Computed values

compound	symmetry	case	experimental value	method	remark	result
MgMo3B8	C2/m	(111) surface	-	r²SCAN	-	surface energy 1.82 J/m^2
MgHfN2	I41/amd	ion: Cu, by: interstitial, directions: 1	-	a search for hops corrected in HSE06 (with a learned potential, which alone relaxed some or all structures)	-	HSE06 migration barrier of interstitial Cu along the lowest-energy path 0.83 eV
monoclinic Al8Mg3S10Sc2Te8	P2/m, monoclinic	-	-	HSE06+D3	-	calculated E_g 1.57 eV
triclinic CsHMg2O12RhTa3	P-1, triclinic	-	-	r²SCAN	-	V/N 12.8 A^3/atom
tetragonal CoPt8	I4/mmm, tetragonal	-	-	r²SCAN	-	largest atomic magnetic moment 2.35 μ_B; volume magnetization μ_0M 0.37 T; magnitude of the spin polarization at the Fermi level 16 %; magnetic energy difference ΔE = E_other − E_FM (lowest-energy other order) 18 meV per magnetic atom
orthorhombic GaLiMg2Te4	Pmn2_1, orthorhombic	-	-	r²SCAN+rVV10	-	enthalpy of formation -0.86 eV per atom
rhombohedral B12N2Zn5	R-3m, rhombohedral	-	-	r²SCAN	-	crystallographic density D_x 4.36 g/cc; E_compound − E_competing phases 247 meV/atom; cohesive energy (E_coh) 4.85 eV per atom; density of states at the Fermi level 0.11 per eV per atom
orthorhombic Be6Cu2Pd	Imma, orthorhombic	-	-	r²SCAN+rVV10	-	crystallographic density D_x 5.77 g/cc; E_compound − E_competing phases 12 meV/atom; cohesive energy (E_coh) 4.24 eV per atom; density of states at the Fermi level 0.21 per eV per atom
Cr4SeS3	I4/mmm	-	-	r²SCAN+rVV10	-	magnetic moment 0.00 μB/atom
AlS	R3m	-	-	HSE06	-	calculated smallest direct gap 3.30 eV
rhombohedral Hg2NiO	R3m, rhombohedral	-	-	r²SCAN	-	calculated E_g 0.00 eV
monoclinic CsH2RbSSe	P2_1, monoclinic	-	-	r²SCAN	-	smallest direct gap of the r2SCAN band structure underlying the model 3.56 eV
orthorhombic calcia	Cmcm, orthorhombic	-	CaO (Fm-3m): density = 3.4 g/cm³ (298 K), cohesive energy = 1061 kJ/mol	r²SCAN	-	crystallographic density D_x 3.12 g/cc; E_compound − E_competing phases 96 meV/atom; cohesive energy (E_coh) 5.58 eV per atom
chalcopyrite zinc silicon diarsenide	-	-	band gap = 1.74 eV (chalcopyrite, 298 K, pseudodirect)	DD-RSH-CAM with spin-orbit coupling	-	calculated E_g 1.70 eV
monoclinic HfSe4Ta	P2/m, monoclinic	-	-	r²SCAN+D4	-	magnetic moment 0.00 μB/atom
monoclinic ordered Na0.5Li0.5ScHf2S6	C2/m, monoclinic	-	-	r²SCANh	-	enthalpy of formation -1.94 eV per atom
tetragonal LaNi2P2	I4/mmm, tetragonal	-	-	r²SCAN	-	crystallographic density D_x 6.60 g/cc; E_compound − E_competing phases 14 meV/atom; cohesive energy (E_coh) 5.06 eV per atom; density of states at the Fermi level 0.61 per eV per atom
RhVO4	P21	-	-	r²SCAN+U	-	enthalpy of formation -1.78 eV per atom
rhombohedral CaP2Sn2	R-3m, rhombohedral	-	-	r²SCAN	-	weighted surface energy γ̄ (Wulff shape) 0.26 J/m^2; area fraction of the dominant facet family in the Wulff shape 55 %; particle flatness (Wulff model) 2.38; elongation of the Wulff polyhedron 1; sphericity of the equilibrium crystal shape 0.76; formation energy at a particle size of 5 nm -0.528 eV per atom
triclinic Ba5Fe12N24Sr12Zn	P1, triclinic	-	-	r²SCAN	-	largest atomic magnetic moment 1.83 μ_B; volume magnetization μ_0M 0.00 T
Cu2HgSiO4	Pmn21	(010) surface	-	r²SCAN	-	surface energy 0.32 J/m^2
NaBe4NbO7	P63mc	neutral Nb vacancy, Nb-rich	-	r²SCAN	-	E_form 17.32 eV
tetragonal Si3Ta4V	I4/mcm, tetragonal	-	-	PBEsol	-	V/N 14.9 A^3/atom
trigonal Li6S2Te	P3_112, trigonal	-	-	HSE06	-	V/N 17.6 A^3/atom
AgZnGaS3	C2221	(021) surface	-	r²SCAN	-	surface energy 0.50 J/m^2
Nb10Zn2C7	Pm	-	-	r²SCAN	-	bulk modulus K 210 GPa
cubic Al8Pd7	Pm-3m, cubic	He interstitial	-	r²SCAN	-	net cell magnetic moment change ΔM for one added He atom 0.00 μ_B
rhombohedral AgBa4Cu5	R3m, rhombohedral	-	-	r²SCAN	-	enthalpy of formation -0.04 eV per atom
rhombohedral S13TiZn12	R3, rhombohedral	-	-	HSE06	the magnetic order is undecided	largest atomic magnetic moment 1.45 μ_B; volume magnetization μ_0M 0.04 T; magnetic energy difference ΔE = E_other − E_FM (lowest-energy other order) 0.0 meV per magnetic atom
monoclinic O6PoSr3	P2_1/c, monoclinic	-	-	HSE06	-	calculated E_g 3.49 eV
CsNaTe	P4/nmm	(001) surface	-	r²SCAN	-	semilocal ionization energy 2.99 eV; semilocal EA 0.27 eV
rhombohedral Li2N6Zr5	R-3m, rhombohedral	-	-	r²SCAN	-	bulk modulus K 202 GPa